r2SCAN+rVV10 gives a 2-atom Ru cluster on bare RuO2(110) (lowest form found, unreacted with the surface) (remark: this method missed its lab check; rests on an intact structure that is metastable against reacting with the surface; the slab's magnetism may be an artefact) an island binding energy per atom with respect to well-separated adatoms (> 0 if bound) of 0.76 eV, a detachment energy of one atom to an isolated adatom of 1.52 eV, an E/atom above the bulk metal of 2.32 eV and a mean adsorption energy per atom relative to free atoms (positive = exothermic) of 4.35 eV.
PBEsol on rescaled r2SCAN geometries gives a free-standing 1.84 nm thick (010) film of NiSi (Pnma) (11 atomic layers, with 3.5 O atoms/nm² adsorbed in an ordered layer on the top face) (remark: this method missed its lab check on elements' work functions) an average work function of the top and bottom surfaces of 4.94 eV.
r2SCAN-D4//ωB97X-D3(BJ) predicts that the gas-phase dissociative electron attachment e⁻ + SnF2Br2 → SnF2Br + Br⁻ (remark: not checked against measurements) has a 0 K thermochemical threshold energy of -0.35 eV.
RPBE predicts that Ru segregated to the coincidence interface between Cu(111) and Ti(0001) (one impurity atom per 0.66 nm², near-coincidence match of 4:3 surface cells, in-plane rotation 30°, misfit accommodated by straining the titanium -0.6% and -0.6%) (remark: the same calculation in r2SCAN missed its lab check; an idealized interface, with no sites tried inside the Ti; the conductor would break within itself first) has a ΔW_sep per solute atom (Rice-Wang), solute on the Ti fracture surface, negative for embrittlement of -0.23 eV.
r2SCAN + T-matrix and Boltzmann transport predicts that the aluminum interstitial in zinc-blende GeSi (ordered model, q = +1, n_def = 1×10²⁰ cm⁻³, without phonon-carrier scattering) (remark: this method missed its lab check on dopants that give free carriers; the real, disordered material conducts heat much less well) has a phonon thermal conductivity at 300 K including only the defect's force-constant perturbation and not its mass of 80.5 W/m·K.
harmonic transition-state theory on optB88-vdW//rev-vdW-DF2 predicts that the reaction WCp2* → W(Cp)* + (Cp)* on W(110) (remark: the same calculation in rev-vdW-DF2 missed its lab check on barriers) has a log10 of the forward rate coefficient in s⁻¹ at 200 °C of 4.7, a log10 of the forward rate coefficient in s⁻¹ at 300 °C of 6.2, a log10 of the forward rate coefficient in s⁻¹ at 400 °C of 7.3 and a log10 of the reverse rate constant in s⁻¹ at 300 °C, per site at unit coverages of 6.2.
r2SCAN+rVV10 gives a surface Si atom (bonded to O and 2 C, and to O of the adsorbate; 1.4 Å below the adsorbate-free surface's top heavy atom) beside reacted EtCOOH (turned into C4H9O2 (with CH3 from the slab, on Si)) on silylated SiO2 (α-cristobalite, (101) face) with 2.4 –OSi(CH₃)₃ and 2.4 residual OH per nm² (areal coverage of 0.61 per square nanometer) (remark: one of several forms of this termination; other products may be lower) a r(Si-O) of 1.66 Å, a shortest Si–C bond length of 1.85 Å, a Si-C bond length (max) of 1.86 Å and a length of the Si-O bond to the adsorbed species of 1.64 Å.
DFT (r2SCAN) gives substitutional N on the O site in a W(110)/monoclinic HfO2(010)/W(110) stack with 5.6 excess O atoms per nm² (N = 9.4×10¹³ cm⁻², 1.7 Å from the electrode's outermost plane at interface 1, site with 2 Hf and 2 W bonds) (remark: one site in one model; not checked against measurements) a defect formation energy at the electrode Fermi level, referenced to N2 and O2 molecules of 2.52 eV.
DFT (r2SCAN) gives an O atom (bonded to 2 In and 2 Zn; 3.37 Å from the defect) at an O vacancy holding two H (charge +2; as one H on metal and a hydroxyl; the missing O was bonded to 4 Zn; nearest metals Zn at 2.0 Å, Zn at 2.3 Å, Zn at 2.3 Å, Zn at 2.3 Å and Zn at 3.5 Å) in amorphous InGaZnO_x (In/Ga/Zn molar ratio 1/1/4) (remark: such values missed their lab check; a learned potential made the glass) a ¹⁷O NMR quadrupolar coupling parameter C_Q of -2.07 MHz and an EFG asymmetry parameter η of 0.79.
rev-vdW-DF2//r2SCAN+rVV10 gives the reaction 1/2 H2(g) → H(surface) on initially bare NiAl(110), after adsorbing 26.0 H per nm² (0.92 nm² cell) (remark: r2SCAN+rVV10 missed its lab check; a rebuilt layer, which a real surface needn't reach) a mean energy of reaction for building up this coverage from zero of 0.04 eV and an average ΔE of reaction over the coverage range from 17.3 per nm² to the present coverage of 0.35 eV.
B3LYP-D4/C-PCM gives the second intermediate in the aqueous cleavage of the Si-O bond of SiF2-O in the ring SiF2O(SiH2O)3 (a cluster model of SiO2) by HF (3 further explicit waters, etchant at 1 mol/L, associative path; at this point: adduct) a length of the Si–O bond to the leaving group of 1.723 Å.
ωB97M-V//ωB97X-D3(BJ) gives gaseous TiCpCl2 (name: dichloro(cyclopentadienyl)titanium) a Ti 3d contribution to the orbital from which the electron is removed in vertical ionisation of 84 %, a Ti 4s contribution to the orbital from which the electron is removed in vertical ionisation of 6 %, a proportion of the orbital vacated on vertical ionisation lying outside the occupied shells of the free atoms of 5 % and a r_rms of the orbital vacated on vertical ionisation of 1.2 Å.
rev-vdW-DF2 predicts that the (311) surface of NiSi2 (Fm-3m) (outer planes as cut: Si/Ni/Si/Si at depths of 0.0/0.4/0.8/1.6 Å) (remark: not checked against measurements; in this method the crystal is unstable against its neighbouring phases) has a surface energy of 1.41 J m-2.
PBE0-D3(BJ)//ωB97X-D3(BJ) gives dissociative electron capture by gaseous SiFCl2Br to give SiCl2Br⁻ and atomic fluorine (remark: not checked against measurements) a 0 K thermochemical threshold energy of 3.39 eV.
r2SCAN ΔSCF on r2SCAN+rVV10 geometries predicts that a surface Si atom (bonded to 4 N; 2.9 Å below the surface's top heavy atom; one of 9 alike) of β-Si3N4(0001) surface with 6.0 NH2 and 6.0 NH groups per nm² (remark: its lab check passed, but had no case like this) has a Si 2p3/2 binding energy (referenced to the vacuum level, calibrated to one measured line) of 104.71 eV.
r2SCAN+rVV10 gives the reaction HfCl4 → HfCl3* + Cl* at a full inhibitor layer of methanethiol (bound by MeSH → CH3S* + ½ H2; 6.3 per nm²) on pristine Ru(0001) (supercell area of 1.57 nm²) (remark: an unconfirmed saddle) a Bader partial charge on the reacting Ru atom in the transition-state structure of 0.12 e, a Bader partial charge on the reacting Hf atom in the transition-state structure of 2.34 e and a Bader partial charge on the reacting Cl atom in the transition-state structure of -0.57 e.